compound & space group & case & method & remark & isotropic ²⁹Si hyperfine coupling a [MHz] & axial ²⁹Si hyperfine coupling b (A∥ = a + 2b) [MHz] \\
\hline
3C-SiC & F-43m & interstitial N, 3C polytype, charge 0, spin 1/2, about C2v symmetry, nucleus: Si with 4 C at 1.88 to 1.89 Å, 3.1 Å from the atom with the most spin, mean of 2 alike & HSE & the isotropic part lacks core polarization & -5.36 & -0.57 \\
Si (silicon) & - & $\mathrm{Pt_{Si}}$, charge -1, spin 1/2, about C1 symmetry, nucleus: Si with 1 Pt at 2.31 Å and 3 Si at 2.31 to 2.41 Å, 2.31 Å from the atom with the most spin & HSE & not the lowest state that a search found; the ground state is unsure; rough, as it's sensitive to the k-mesh; the isotropic part lacks core polarization & 32.7 & 2.20 \\
β-silicon nitride & - & $\mathrm{Ti_{Si}}$, charge -1, spin 1/2, about Cs symmetry, nucleus: Si with 4 N at 1.67 to 1.74 Å, 2.99 Å from the atom with the most spin, mean of 2 alike & HSE & the isotropic part lacks core polarization & -30.9 & -1.73 \\
quartz (silica) & P3$_{2}$21 & $\mathrm{Cu_{i}}$, charge +2, spin 1/2, about C1 symmetry, nucleus: Si with 4 O at 1.57 to 1.69 Å, 2.76 Å from the atom with the most spin, the higher in isotropic coupling's size of 2 such & HSE & the isotropic part lacks core polarization & 3.87 & -0.50 \\